Simulation summary

Calculations on Hg$_{6}$Zn$_{3}$Cd$_{3}$Se$_{4}$Te$_{8}$ (space group No. 5) with Stillinger-Weber (force field) yield an incompressibility of 49 GPa.

Calculations on Ti$_{3}$Nb$_{3}$Ge$_{2}$Si (space group No. 189) with PET-OMAD-S (machine-learned potential) yield a heat of formation of -0.67 eV atom⁻¹.

Calculations on a Se$_{\mathrm{i}}^{0}$ center in K$_{2}$SnZrSe$_{4}$ (space group No. 10) (32-atom simulation cell) with PBEsol yield a theoretical energy gap between occupied and unoccupied states of 0.000 eV.

With PBEsol, we obtain for a Ga$_{\mathrm{In}}$ center (site 1 of 3) in AuInBi (space group No. 156) (site fraction 1/12) a substitution energy E$_{sub}$ of 0.15 eV.

Calculations on a Ni$_{\mathrm{In}}$ center in indium mononitride (space group No. 216) (site fraction 1/16) with r2SCAN+rVV10 yield a net magnetic moment of the simulation cell (spin only) of 2.926 μB and a maximum local spin moment of 1.747 μB.

With r2SCAN+rVV10, we obtain for Ti$_{7}$Mn$_{2}$ (space group No. 12) a heat of formation of -0.08 eV atom⁻¹.

With r²SCAN, we obtain for a Mg$_{\mathrm{Te}}$ center (site 5 of 5) in In$_{7}$Te$_{10}$ (space group No. 155) (site fraction 1/20) (remark: doubtful: a label or description may not fit the structure that was computed) an average of the 3 shortest interatomic distances from the doping site of 2.864 Å and a ΔV/V (per-atom volumes) of -3.474 %.

Calculations on a V$_{\mathrm{Si}}^{0}$ center (site 2 of 3) in SnSi$_{9}$ (space group No. 82) (30-atom simulation cell) with PBEsol yield a theoretical energy gap between occupied and unoccupied states of 0.000 eV.

Calculations on Ta substituting for Nb in TiNbCo4Al2 (space group P-4m2) (1 in 4) with vdW-DF-cx (remark: doubtful: it includes the strain energy of another functional's geometry) yield a substitution energy E$_{sub}$ of -0.17 eV.

With HISS, we obtain for a 2D slab of V$_{2}$CdBr$_{6}$ a theoretical largest gap near E$_{F}$ of 4.507 eV, a theoretical energy gap between occupied and unoccupied states of 4.507 eV and a maximum local spin moment of 2.750 μB.

With evGW0@r2SCAN, we obtain for In$_{2}$TeSe (space group No. 186) a theoretical E$_{g}$ (direct) of 1.167 eV.

Calculations on H$_{3}$CdSI$_{3}$ (space group No. 1) with rVV10 yield a m$_{e}$* of 0.25 mₑ.